{"compound": "Al4AuAg3Y2", "space_group": "P-4m2", "method": "r2SCAN", "interband ε2 (3 eV)": 11, "interband ε2 (5 eV)": 6.4}
{"compound": "ZnPd3", "space_group": "Pm-3m", "method": "r2SCAN", "interband ε2 (3 eV)": 9.7, "interband ε2 (5 eV)": 5.3}
{"compound": "HfCuIn", "space_group": "Cmcm", "method": "r2SCAN", "interband ε2 (3 eV)": 17, "interband ε2 (5 eV)": 11}
{"compound": "IrCa2Si3", "space_group": "Fmmm", "method": "r2SCAN", "interband ε2 (0.5 eV)": 46, "interband ε2 (0.75 eV)": 54, "interband ε2 (1 eV)": 22, "interband ε2 (1.25 eV)": 16, "interband ε2 (1.5 eV)": 13, "interband ε2 (2 eV)": 9.9}